DFT results

DFT-PBEsol run on MnPdNi6 [P4/mmm], Zn-for-Ni substitution (ZnNi) (next to 4 Mn and 8 Ni), doped with 4.17% zinc finished: DOS within ~0.4 eV of EF = 1.375 states/eV per atom, near-EF spin polarization = -27.02 %, net spin magnetic moment per cell = 26.65 μB, highest spin moment of any atom = 3.021 μB
Stillinger-Weber (force field) run on CdZnSe2 [Cm] finished: volume = 25.1 Å3/atom
HSE06@PBE run on InAlO3 [P63/mmc] finished: calculated direct band gap = 4.350 eV
LAK run on CaMnO3 [Pnma], (100) facet, t_film = 10.6 Å (remark: not the ground state) finished: magnetization M = 0.60 μB/atom